First-principles data

TaW2 (Cmcm, no. 63), cell parameters taken from TaNb2 | SG4 | density of states within about 0.2 eV of the Fermi level: 0.483 states/eV per atom
Pd3AgCu2 (P-3m1, no. 164), +2.4% shear, axes [11-20] and [0001] | r2SCAN meta-GGA | density of states within about 0.2 eV of the Fermi level: 0.446 states/eV per atom | energy relative to the unstrained cell: 1.113 meV/atom | shear stress: 1.083 GPa
SnCSi (P-3m1, no. 164) | GGA-PBEsol | density of states within about 0.2 eV of the Fermi level: 0.137 states/eV per atom | shear modulus (Hill average): 60.58 GPa | Young's modulus (Hill average): 152.7 GPa | elastic constant C11: 196.8 GPa | elastic constant C12: 65.90 GPa | elastic constant C13: 48.26 GPa
HfZn2Ge (P4/mmm) | r²SCAN+SOC | density of states within about 0.2 eV of the Fermi level: 0.321 states/eV per atom | mean Fermi velocity: 7.610 10⁵ m/s
Mo2AlNi (Cmmm) | PBEsol+SOC (remark: doubtful) | density of states within about 0.2 eV of the Fermi level: 0.761 states/eV per atom
Mn2Fe2Ni (I4mm, no. 107), under uniaxial strain of -0.5% in the [001] direction | HSE06 hybrid DFT | density of states within about 0.2 eV of the Fermi level: 0.407 states/eV per atom | spin polarisation near the Fermi level: -39.75 % | largest spin moment on one atom: 4.249 μB | uniaxial stress, positive in tension: -0.294 GPa
Ta3RhPt2 (P4/mmm) | DFT-LDA | density of states within about 0.2 eV of the Fermi level: 0.638 states/eV per atom
OsPt5 (Cmmm, no. 65) | GGA-PBEsol | density of states within about 0.2 eV of the Fermi level: 1.292 states/eV per atom
Ti5MoAu2 (P-4m2) | r2SCAN meta-GGA | density of states within about 0.2 eV of the Fermi level: 0.752 states/eV per atom
ordered Hf0.5Ti0.5C (Pmmn, no. 59), cell parameters taken from HfZrC2 | r²SCAN+SOC | density of states within about 0.2 eV of the Fermi level: 0.138 states/eV per atom
LaYAuPd (F-43m) | OFR2 | density of states within about 0.2 eV of the Fermi level: 0.761 states/eV per atom | mean Fermi velocity: 4.614 10⁵ m/s
Ba2CoAuN (P4/mmm, no. 123), pressurized to 1.5 GPa | SOGGA | density of states within about 0.2 eV of the Fermi level: 0.436 states/eV per atom
Pt3Pd3Ge2Si (Amm2, no. 38) | OFR2 | density of states within about 0.2 eV of the Fermi level: 0.259 states/eV per atom
Nb4N5 (I4/m), -0.75% uniaxial strain along [100] | BLYP | density of states within about 0.2 eV of the Fermi level: 0.221 states/eV per atom
Y2HfNbSi2 (P-4m2, no. 115) | HSE06 hybrid DFT | density of states within about 0.2 eV of the Fermi level: 0.499 states/eV per atom
CaRuNiO6 (P312, no. 149) | LDA+U | density of states within about 0.2 eV of the Fermi level: 0.498 states/eV per atom | spin polarisation near the Fermi level: 70.80 % | largest spin moment on one atom: 1.062 μB
ordered Si1.5Ge0.5C (I-4m2, no. 119), (100) biaxial strain, ε = +3% | DFT-LDA | density of states within about 0.2 eV of the Fermi level: 0.168 states/eV per atom
Mo6PtAg (Pm-3, no. 200) | DFT-LDA | density of states within about 0.2 eV of the Fermi level: 0.793 states/eV per atom
TiNbMoCu (F-43m, no. 216) | TM | density of states within about 0.2 eV of the Fermi level: 1.000 states/eV per atom | mean Fermi velocity: 3.345 10⁵ m/s
PtZn2 (P-3m1, no. 164), cell parameters taken from PtAu2 | HSE06 hybrid DFT | density of states within about 0.2 eV of the Fermi level: 0.385 states/eV per atom | mean Fermi velocity: 8.360 10⁵ m/s
Mg2CoZn2Cd (C2/m, no. 12) | GGA-PBEsol | density of states within about 0.2 eV of the Fermi level: 0.506 states/eV per atom | spin polarisation near the Fermi level: 0.05 % | shear modulus (Hill average): 47.15 GPa | Young's modulus (Hill average): 119.4 GPa | largest spin moment on one atom: 0.401 μB | Poisson's ratio (Hill average): 0.266
ordered YHg0.75Zn0.25 (P4/mmm, no. 123), pressurized to 8 GPa | r²SCAN+SOC | density of states within about 0.2 eV of the Fermi level: 0.745 states/eV per atom
Heusler ScPd2Sn (Fm-3m), +2% uniaxial strain along [001] | SCAN+rVV10 | density of states within about 0.2 eV of the Fermi level: 0.434 states/eV per atom | mean Fermi velocity: 5.371 10⁵ m/s | energy relative to the unstrained cell: 0.807 meV/atom | uniaxial stress, positive in tension: 0.735 GPa
La4Sc4SeS (C2/m) | rev-vdW-DF2 | density of states within about 0.2 eV of the Fermi level: 1.981 states/eV per atom
ordered Sn0.5Ge0.5 (P-6m2, no. 187), under uniaxial strain of +0.75% in the [0001] direction | optB86b-vdW | density of states within about 0.2 eV of the Fermi level: 0.056 states/eV per atom
V5Zn (Cmmm, no. 65), cell parameters taken from V5Au | HSE06 hybrid DFT | density of states within about 0.2 eV of the Fermi level: 0.584 states/eV per atom
CaNi3B (P4mm, no. 99), cell parameters taken from CaPt3B | HSEsol (remark: doubtful: a control may not isolate what it is meant to, or may not be quite as described) | density of states within about 0.2 eV of the Fermi level: 0.372 states/eV per atom
TaGe (Pnma, no. 62) | r2SCAN meta-GGA | density of states within about 0.2 eV of the Fermi level: 0.662 states/eV per atom
ordered Mo0.5W1.5Ta (P2/m, no. 10) | AM05 | density of states within about 0.2 eV of the Fermi level: 0.476 states/eV per atom
Hf2Zr3Cu (P4/mmm, no. 123) | HSE06 hybrid DFT | density of states within about 0.2 eV of the Fermi level: 0.829 states/eV per atom
SnWS3Se (P3m1, no. 156) | r²SCAN+rVV10 | density of states within about 0.2 eV of the Fermi level: 0.256 states/eV per atom
Ti4AuAsN2 (P-6m2, no. 187) | HSE06 hybrid DFT | density of states within about 0.2 eV of the Fermi level: 0.321 states/eV per atom